Computed values

r2SCAN+rVV10 predicts that a free-standing (101) film of 8 cation layers cut from non-polar orthorhombic (Pbcn) Hf0.5Zr0.5O2 (indexed on a 4.9 × 5.7 × 5.2 Å cell, Hf and Zr in alternate planes, with 2 H2O taken up on each face per 41 Å² cell) (remark: not checked against measurements; it may have no barrier to the lower form; only metastable) has an energy relative to the bulk monoclinic (P21/c) phase and free H2O at 0 K of 254.3 meV per cation and an energy above the lowest structure found for this film of 11 meV per cation.